DFT-r2SCAN run on HfRhIn₅ in No. 123, under 1 GPa finished: a-axis length = 4.554 Å, cell parameter along the c axis = 7.208 Å, ρ_calc = 9.504 g cm⁻³, mean nearest-neighbour distance = 2.833 Å, minimum first-shell distance around Rh = 2.724 Å, maximum distance from Rh to its first-shell neighbors = 2.724 Å